Calculations on an O atom (bonded to 2 In and 2 Ga; to 1 In and 2 Ga without the defect; 2.43 Å from the defect) at interstitial H (charge -1; as H on metal; nearest metals Ga at 1.6 Å, Ga at 2.3 Å, Ga at 2.4 Å, Ga at 2.8 Å and Ga at 3.0 Å) in amorphous In-Ga oxide (In:Ga = 1:5) with r²SCAN (remark: such values missed their lab check; a learned potential made the glass; usually not the lowest form at this charge; the sign means little, as η is near 1) yield a ¹⁷O quadrupole coupling constant (C_Q) of -2.00 MHz and an asymmetry η<sub>Q</sub> of the quadrupole coupling tensor of 0.92.

Calculations on an O atom (bonded to 1 In, 2 Ga and 1 Zn; 3.20 Å from the defect) at an O vacancy holding one H (charge -1; as H on metal; the missing O was bonded to 1 In, 1 Ga and 1 Zn; nearest metals Ga at 1.7 Å, Zn at 1.7 Å, In at 2.4 Å, Ga at 2.6 Å and In at 2.9 Å) in InGaZnO<sub>4</sub> (amorphous) with LAK on r2SCAN geometries (remark: such values missed their lab check; a learned potential made the glass; it may ionize in a larger cell; metals trap two of the electrons, and in HSE06 such forms are almost never as stable as charge +1) yield a ¹⁷O quadrupole coupling constant (C_Q) of 3.12 MHz.